DFT results

Compound & Space group & System & Functional & Calculated energy band gap [eV] & experiment \\
\hline
GeCSi6 & #35 & - & DFT (PBEsol) & 0.0 & - \\
Zr3Ni4Ge2Si2 & #71 & - & DFT-LDA & 0.0 & - \\
Mg2Hg2ZnTe5 & #119 & - & vdW-DF-C09 & 0.7 & - \\
anatase (titanium(IV) oxide) & - & - & MS0 & 2.6 & band gap = 3.3 eV (anatase) \\
MoPtSe3Te & #8 & - & r2SCAN+D3(BJ) & 0.0 & - \\
Ni5GaP & #123 & fixed Pd5GaP cell & HSE06 hybrid DFT & 0.0 & - \\
B11 TiAu & - & +1.6% uniaxial strain parallel to [001] & DFT (PBEsol) & 0.0 & - \\
MgCd5S6 & C222 & - & r2SCANh & 2.5 & - \\
ZnTl3AsSe4 & #1 & - & HSEsol & 0.7 & - \\
Fe4AuGeC2 & #187 & - & HISS & 0.0 & - \\
K2ZrPoO6 & #225 & - & MN12-SX & 2.4 & - \\
BeZn3Se4 & #215 & +3% [001] uniaxial strain, lateral dimensions fixed & DFT (PBEsol) & 1.7 & - \\
Sb3GaS4Te2 & #8 & fixed In3GaS4Te2 cell & DFT (PBEsol) & 0.0 & - \\
Hg2MgSeTe2 & #156 & - & DFT (PBEsol) & 0.0 & - \\
CoNi2Cu3Al6 & #6 & biaxial ε_∥ = +1.5%, (001) plane & r2SCAN meta-GGA & 0.0 & - \\
GdYO4 & #8 & fixed LuYO4 cell & DD-RSH-CAM & 7.0 & - \\